Formula, Space group, Theory, Result
SrSnS3 (strontium tin sulfide), Pnma, r2SCAN+rVV10, energy of formation -1.34 eV/atom
Y4Ge3 (yttrium germanide), I-43d, "a learned potential, Reuss's bound at 300 K, on a structure that the potential relaxed and DFT didn't", Reuss bulk modulus at 300 K by a learned potential 73.3 GPa
Mg3Rh5Si2 (magnesium rhodium silicide), P4/mbm, "a learned potential, Reuss's bound at 300 K, on a structure that the potential relaxed and DFT didn't", Reuss bulk modulus at 300 K by a learned potential 138.4 GPa
GaSr2GeN, P21/m, DFT-HSE06, energy of formation -0.68 eV/atom